DFT results

formula; space group; system; method; remark; result
half-Heusler ScNiSb(110); -; d_slab = 14.9 Å; PBEsol; -; electron affinity χ 3.85 eV
V4GaS8; F-43m; (001) surface, 14.6 Å film; r2SCAN; doubtful: it includes the strain energy of another functional's geometry; γ_surf 0.38 J/m²
P2S3; P-1; -; PBE0@PBE; -; theoretical lowest direct band-gap energy E_dir 3.482 eV
A15 V3Al; -; substitutional gallium on the aluminum site (Ga_Al), 12.5% Ga-doped; PBEsol; -; maximum local spin moment 0.185 μ_B